DFT-r2SCAN run on rubidium mercury aluminum fluoride (RbHgAlF6) (P312) (remark: doubtful) finished: hole mass (harmonic mean over directions) = 5.910 m_e
PBEsol+D3(BJ) run on magnesium mercury zinc sulfide (Mg2HgZnS4) (P3m1) finished: hole mass (harmonic mean over directions) = 0.435 m_e
rVV10 run on GeSn2S5Se (P3m1) (remark: doubtful: two programs disagree under rVV10) finished: hole mass (harmonic mean over directions) = 0.868 m_e
DFT-PBEsol run on YLuSi2O7 (C2) finished: hole mass (harmonic mean over directions) = 2.553 m_e, shear modulus (Hill average) = 62.44 GPa, Young's modulus (Hill average) = 164.3 GPa, highest zone-centre vibration of the computed cell = 1062 cm⁻¹, energy of mixing from Y2Si2O7 and Lu2Si2O7 in the C2/m structure = -0.396 meV/atom, Poisson's ratio (Hill average) = 0.316
rSCAN run on BaSnTe2 (R-3m) (remark: doubtful) finished: hole mass (harmonic mean over directions) = 0.359 m_e
DFT-PBEsol run on YTaO4 (yttrium tantalate) (I4_1/amd) (remark: doubtful) finished: hole mass (harmonic mean over directions) = 5.212 m_e
vdW-DF3-opt1 run on beryllium lead sulfide (BePbS2) (Pmc2_1) (remark: doubtful) finished: hole mass (harmonic mean over directions) = 0.717 m_e
DFT-PBEsol run on Tl2O6BrCl (R3m) finished: hole mass (harmonic mean over directions) = 1.543 m_e, shear modulus (Hill average) = 9.84 GPa, Young's modulus (Hill average) = 25.14 GPa, elastic constant C11 = 43.82 GPa, elastic constant C12 = 18.32 GPa, elastic constant C13 = 13.02 GPa
WC run on SnGeS4 (P-42c) finished: hole mass (harmonic mean over directions) = 7.299 m_e
r2SCAN+D3(BJ) run on MgAg2SiS4 (I-42m) finished: hole mass (harmonic mean over directions) = 1.148 m_e
DFT-PBEsol run on lithium barium bismuth arsenide (Li2Ba2BiAs) (P-6m2) finished: hole mass (harmonic mean over directions) = 0.225 m_e, shear modulus (Hill average) = 25.03 GPa, Young's modulus (Hill average) = 60.25 GPa, elastic constant C11 = 72.20 GPa, elastic constant C12 = 16.31 GPa
optB88-vdW run on BaSrH3I (C2/m) finished: hole mass (harmonic mean over directions) = 0.379 m_e
rev-vdW-DF2 run on sodium lead bromide (Na2PbBr4) (Cmmm) (remark: doubtful) finished: hole mass (harmonic mean over directions) = 1.304 m_e
mBJ run on Mg-Tl-Bi compound MgTlBi (F-43m) (remark: doubtful) finished: hole mass (harmonic mean over directions) = 0.150 m_e
DFT-HSE06 run on SiC3O8 (C2) (remark: doubtful) finished: hole mass (harmonic mean over directions) = 2.736 m_e
HSE06+D3(BJ) run on Sc2CF2 (P-3m1) (remark: doubtful) finished: hole mass (harmonic mean over directions) = 1.004 m_e